{"compound": "rhombohedral Na7NbO6", "space_group": "R3, rhombohedral", "method": "r2SCAN", "formation energy [eV per atom]": -1.89}
{"compound": "rhombohedral YVN2", "space_group": "R-3m, rhombohedral", "method": "PET-OMAD-S (machine-learned potential)", "C44 [GPa]": 170.7, "Poisson's ratio from the Hill-averaged bulk and shear moduli": 0.225, "polycrystalline longitudinal elastic wave velocity vl [km s⁻¹]": 8.239, "polycrystalline transverse sound velocity [km s⁻¹]": 4.905, "Debye temperature from elastic constants [K]": 730.9}
{"compound": "TiPS", "space_group": "P4/nmm", "system": "on the lattice of ZrPS", "method": "r2SCAN", "DOS near EF (about ±0.2 eV) [states/eV per atom]": 0.431, "unscreened plasma energy averaged over polarisation directions [eV]": 3.762, "in-plane Drude plasma frequency [eV]": 4.569, "intraband plasma frequency ωp (E ∥ c) [eV]": 0.839, "direction-averaged ρλ [10⁻¹⁶ Ω m²]": 17.44, "ρ0λ within the basal plane [10⁻¹⁶ Ω m²]": 11.87}
{"compound": "tetragonal Nb2MoRu", "space_group": "P4/mmm, tetragonal", "method": "LDA", "DOS near EF (about ±0.2 eV) [states/eV per atom]": 0.445, "mean carrier speed at the Fermi energy [10⁵ m/s]": 5.805}